First-principles data

When P on Si's site with added H near the interface of nitrided SiO2 on 4H-SiC(11-20) (2.2 Å into the 4H-SiC from interface 1) is calculated with r²SCAN (remark: one site in one model; a metastable level in HSE06; its depth differs with its charge; the same calculation in HSE06 missed its lab check), the Et − Ev (+2/+1), 4H-SiC is 2.09 eV and the Et − Ev (+1/0), 4H-SiC is 1.45 eV.